Computed values

Tl3NbS2Se2 in Fmm2, -1.2% biaxial strain in the (001) plane
functional: PET-MAD-S 1.6 (machine-learned potential)
strain-induced change in total energy: 1.304 meV atom⁻¹
average in-plane normal stress (+ tensile, − compressive): -0.590 GPa

NbWS2Se2, sheet, -0.75% biaxial strain in its plane
functional: SevenNet-0 (machine-learned potential)
strain-induced change in total energy: 1.310 meV atom⁻¹
mean normal membrane stress (tension positive): -0.888 N/m

ordered Mg0.25Cd0.25Zn0.5O in P3m1, -1% uniaxial strain along [1-100]
functional: CHGNet 0.3.0 (machine-learned potential)
strain-induced change in total energy: 0.341 meV atom⁻¹
uniaxial stress (tension positive): -0.794 GPa

tsumoite (bismuth monotelluride), +2.4% biaxial strain in the (0001) plane
functional: GFN1-xTB (tight binding)
strain-induced change in total energy: 5.457 meV atom⁻¹
average in-plane normal stress (+ tensile, − compressive): 1.189 GPa

ordered In1.5Ga0.5O3 in R3, +1.6% biaxial strain in the (10-10) plane
functional: DFT-PBEsol
strain-induced change in total energy: 4.488 meV atom⁻¹
average in-plane normal stress (+ tensile, − compressive): 3.980 GPa

Ti2VTa2C5 in R-3m, +1.5% biaxial strain in the (0001) plane, other dimensions held
functional: DFT-r2SCAN
remark: doubtful
strain-induced change in total energy: 10.33 meV atom⁻¹

ordered Ta0.5Nb0.5P in Imm2, +2.25% uniaxial strain along [010]
functional: DFT-PBE
strain-induced change in total energy: 5.885 meV atom⁻¹
uniaxial stress (tension positive): 5.248 GPa

Sb2WO6 in Aea2, -1% biaxial strain in the (010) plane
functional: PET-OMat-S (machine-learned potential)
remark: doubtful: it relaxed to a cell whose proportions differ from the given one's by over 8%
strain-induced change in total energy: 1.489 meV atom⁻¹
average in-plane normal stress (+ tensile, − compressive): -1.718 GPa

silica in Cmcm, +0.5% biaxial strain in the (100) plane
functional: DFT-r2SCAN
strain-induced change in total energy: 0.335 meV atom⁻¹
average in-plane normal stress (+ tensile, − compressive): 0.097 GPa

rhombohedral barium titanate in R3m, +1% uniaxial strain along [0001]
functional: rigid-ion Morse (force field)
remark: doubtful
strain-induced change in total energy: 1.223 meV atom⁻¹
uniaxial stress (tension positive): 3.046 GPa

Ga2O3 in Pbcn, -2.4% biaxial strain in the (001) plane
functional: SevenNet-0 (machine-learned potential)
strain-induced change in total energy: 13.68 meV atom⁻¹
average in-plane normal stress (+ tensile, − compressive): -9.622 GPa

ordered Bi2S1.5Te1.5 in R3m, +0.5% biaxial strain in the (0001) plane
functional: PBE+D3(BJ)
strain-induced change in total energy: 0.354 meV atom⁻¹
average in-plane normal stress (+ tensile, − compressive): 0.393 GPa

zincblende aluminum phosphide in F-43m, -2% biaxial strain in the (110) plane
functional: PET-OMat-S (machine-learned potential)
strain-induced change in total energy: 8.848 meV atom⁻¹
average in-plane normal stress (+ tensile, − compressive): -3.438 GPa

ordered Ba0.5Sr0.5TiO3 in P4mm, +2% biaxial strain in the (110) plane
functional: PET-OMAD-S (machine-learned potential)
strain-induced change in total energy: 7.810 meV atom⁻¹
average in-plane normal stress (+ tensile, − compressive): 4.933 GPa

CeFeCoGe2 in I-4m2, +2% biaxial strain in the (001) plane, other dimensions held
functional: PET-OMat-S (machine-learned potential)
strain-induced change in total energy: 10.63 meV atom⁻¹
average in-plane normal stress (+ tensile, − compressive): 4.846 GPa

antimony phosphide, ultrathin sheet, +4.5% biaxial strain in its plane
functional: DFT-PBE
strain-induced change in total energy: 26.82 meV atom⁻¹
mean normal membrane stress (tension positive): 1.751 N/m

SrHfCu8Ge2 in Cmmm, -2.4% biaxial strain in the (010) plane
functional: PET-OMAD-S (machine-learned potential)
strain-induced change in total energy: 11.38 meV atom⁻¹
average in-plane normal stress (+ tensile, − compressive): -5.508 GPa

Cs2AgInCl6 double perovskite in Fm-3m, -2% uniaxial strain along [111]
functional: DFT-PBEsol
strain-induced change in total energy: 1.164 meV atom⁻¹
uniaxial stress (tension positive): -0.623 GPa

Ti2W2AlC3 in P3m1, +2% uniaxial strain along [0001], other dimensions held
functional: PET-OMAD-S (machine-learned potential)
strain-induced change in total energy: 4.794 meV atom⁻¹
uniaxial stress (tension positive): 6.451 GPa

Fe2Ni in P-3m1, -3.6% biaxial strain in the (0001) plane
functional: EAM (force field)
strain-induced change in total energy: 44.21 meV atom⁻¹
average in-plane normal stress (+ tensile, − compressive): -19.58 GPa

SrLuAl4Ge4 in P2/m, +2.4% biaxial strain in the (001) plane, other dimensions held
functional: DFT-PBE
remark: doubtful
strain-induced change in total energy: 10.90 meV atom⁻¹

ordered LiTa0.5Nb0.5O3 in Amm2, +1.5% biaxial strain in the (100) plane, other dimensions held
functional: DFT-PBEsol
strain-induced change in total energy: 2.017 meV atom⁻¹
average in-plane normal stress (+ tensile, − compressive): 1.909 GPa

ordered Hf0.5Ti0.5Si2 in Amm2, -1% uniaxial strain along [001]
functional: PET-MAD-S 1.6 (machine-learned potential)
strain-induced change in total energy: 0.811 meV atom⁻¹
uniaxial stress (tension positive): -1.745 GPa

TiO2 in P6222, +1.5% shear strain between [1-100] and [11-20]
functional: GFN1-xTB (tight binding)
strain-induced change in total energy: 0.229 meV atom⁻¹
stress in shear: 0.286 GPa

TiF2Cl2 in Cmmm, +1% biaxial strain in the (010) plane, other dimensions held
functional: rev-vdW-DF2
strain-induced change in total energy: 1.697 meV atom⁻¹
average in-plane normal stress (+ tensile, − compressive): 1.528 GPa

ordered ZnSe0.5Te0.5 in R3m, +2% uniaxial strain along [0001]
functional: SevenNet-0 (machine-learned potential)
strain-induced change in total energy: 2.089 meV atom⁻¹
uniaxial stress (tension positive): 1.269 GPa

Au4CuAgSn6 in P3m1, +1.5% uniaxial strain along [0001]
functional: DFT-PBEsol
remark: doubtful
strain-induced change in total energy: 2.052 meV atom⁻¹

ordered Ge0.25Si0.75 in P3m1, +1.2% biaxial strain in the (0001) plane
functional: GFN1-xTB (tight binding)
strain-induced change in total energy: 3.479 meV atom⁻¹
average in-plane normal stress (+ tensile, − compressive): 2.007 GPa

β-lead fluoride, -1.5% biaxial strain in the (111) plane
functional: DFT-PBEsol
strain-induced change in total energy: 2.463 meV atom⁻¹
average in-plane normal stress (+ tensile, − compressive): -1.508 GPa

InGa2Sb3 in Imm2, +2% biaxial strain in the (001) plane, other dimensions held
functional: PET-MAD-S 1.6 (machine-learned potential)
strain-induced change in total energy: 7.513 meV atom⁻¹
average in-plane normal stress (+ tensile, − compressive): 1.870 GPa

ordered TlGaSe0.5Te1.5 in Fmm2, -1% biaxial strain in the (100) plane
functional: DFT-PBEsol
strain-induced change in total energy: 1.115 meV atom⁻¹
average in-plane normal stress (+ tensile, − compressive): -0.570 GPa

WMo2N3 in P-6m2, +1% biaxial strain in the (11-20) plane
functional: PET-OMat-S (machine-learned potential)
strain-induced change in total energy: 4.776 meV atom⁻¹
average in-plane normal stress (+ tensile, − compressive): 7.239 GPa